First-principles data

[HISS] H interstitial near the interface of SiO2 and Si0.75Ge0.25(001) strained to Si, d = 0.9 Å from interface 2 into a-SiO2, bonding: 1 O (q = +1), 1 Si (q = -1) (remark: one site in one model; its rebonding leaves an atom further out short of a bond; the same calculation in HSE06 missed its lab check): thermodynamic charge-state transition energy (+1/0) from the valence band top of Si0.75Ge0.25 = 0.75 eV